First-principles data

Q: What does HSE06 give for zincblende CuBr?
A: The calculated E_g is 2.22 eV.
In the lab, it shows a band gap of 2.94 eV (cubic, 293 K).

Q: What does HSE06 give for KPt2S3 (space group R-3m)?
A: The calculated E_g is 2.12 eV.

Task: estimate the r²SCAN+rVV10 result for Cu2ZnSiTe2Se2 (space group C2).
Answer: calculated E_g 0.74 eV

Q: What does HSE06 give for calcium iron hydride (Ca2FeH6) (space group Fm-3m, #225)?
A: The calculated E_g is 3.93 eV.

Q: What does HSE06 give for tin sulfide (Sn4S5) (space group I4/m, #87)?
A: The calculated E_g is 0.00 eV.

Q: What does r2SCAN give for Lu2FeAl3 intermetallic (space group R-3m, #166)?
A: The calculated E_g is 0.00 eV.

Task: estimate the HSE06 result for Ca6N3ClF2 (space group P-3m1).
Answer: calculated E_g 3.22 eV

Task: estimate the HSE06+D3 result for defect chalcopyrite Ga2ZnTe4.
Answer: calculated E_g 1.65 eV
In the lab, it shows a band gap of 1.35 eV (defect chalcopyrite, 298 K).